First-principles data

Crystal	Symmetry	Case	Theory	Remark	Result
Ag2AsBiCu4Se8	Amm2	-	r2SCAN+D3(BJ)-ATM	-	calculated band gap 0.00 eV
Ag-Al compound Ag5Al3	C2/m	(100) surface, 4.6 Å film	r2SCAN	-	density of states within about 0.2 eV of the Fermi level 0.363 states/eV per atom
nickel palladium germanide (Ni3PdGe4)	Cc	-	MACE-MPA-0 (machine-learned potential)	-	shear modulus (Hill average) 46.40 GPa; Young's modulus (Hill average) 123.4 GPa; highest zone-centre vibration of the computed cell 246.2 cm⁻¹; energy of mixing from NiGe and PdGe in the Pnma structure 24.85 meV/atom; Poisson's ratio (Hill average) 0.330; longitudinal speed of sound in a polycrystal 4.716 km/s
Cu2S2SeSi	Imm2	(010) surface, 11.0 Å film	HSE06	-	ionization energy 5.26 eV
In2SbSe	P4/mmm	Bi_In center (next to 2 Sb and 4 Se), 1 in 16	r2SCAN-L	-	density of states within about 0.4 eV of the Fermi level 0.322 states/eV per atom
TaMo	I4/mmm	Nb substituting for Ta (8-fold site), 1 in 16	OFR2	-	density of states within about 0.4 eV of the Fermi level 0.675 states/eV per atom
Au2AgZn	P4/mmm	(110) surface, 4.2 Å film	BEEF-vdW	doubtful	density of states within about 0.2 eV of the Fermi level 0.215 states/eV per atom
Fe-In compound Fe3In	P63/mmc	-	PBEsol	-	density of states within about 0.2 eV of the Fermi level 0.605 states/eV per atom; spin polarisation near the Fermi level -38.21 %; largest spin moment on one atom 2.248 μB
A15 SnV3	Pm-3n	-	r2SCAN	-	density of states within about 0.4 eV of the Fermi level 1.275 states/eV per atom
Mg-Zr-Rh-Cu compound MgZrRhCu	F-43m	neutral Cu_Mg center, 32-atom cell, from the pure elements	PBEsol	-	defect formation energy 0.81 eV
Ru-Ni-Cu compound RuNi2Cu	P-6m2	(11-20) surface, 7.7 Å film	PBEsol	-	work function 4.69 eV
As2Nb5P4Ta	Cm	neutral O_i center, 36-atom cell, from the pure elements	r2SCAN	-	defect formation energy -1.68 eV